First-principles data

amorphous InGaZnO4 of low density (4.75 g/cm³), Ga atom (neighbours O at 1.82, 1.83, 1.85 and 1.88 Å; nearest metal Ga at 2.85 Å; 4.77 Å from the defect) at an O vacancy holding one H (charge 0; as H on metal; the missing O was bonded to 2 In and 1 Ga; nearest metals Ga at 1.7 Å, In at 2.7 Å, Zn at 3.3 Å, Ga at 3.3 Å and In at 3.4 Å) by HSE06 on r2SCAN geometries (remark: a learned potential made the glass) → net s spin on the atom (in its PAW sphere) 0.002 electrons, net p spin on the atom (in its PAW sphere) 0.003 electrons, net d spin on the atom (in its PAW sphere) 0.001 electrons